{"formula": "amorphous In-Ga-Zn oxide (In:Ga:Zn = 2:3:1)", "case": "In atom (bonded to 5 O at 2.07 to 2.24 Å), defect-free, quenched sample 4", "xc": "LAK on r2SCAN geometries", "remark": "such values missed their lab check, which had only other elements; a learned potential made the glass", "C_Q (e²qQ/h) of ¹¹⁵In [MHz]": 322}
{"formula": "amorphous indium-gallium oxide (2:1 In:Ga)", "case": "In atom (bonded to 5 O; to 6 O without the defect; 2.61 Å from the defect) at an O vacancy holding two H (charge +2; as one H on metal and a hydroxyl; the missing O was bonded to 1 In and 2 Ga; nearest metals Ga at 1.8 Å, Ga at 2.0 Å, In at 2.6 Å, In at 3.3 Å and In at 3.3 Å)", "xc": "r²SCAN", "remark": "such values missed their lab check, which had only other elements; a learned potential made the glass; includes a lasting rearrangement of the glass", "C_Q (e²qQ/h) of ¹¹⁵In [MHz]": 177, "asymmetry ηQ of the quadrupole coupling tensor": 0.86}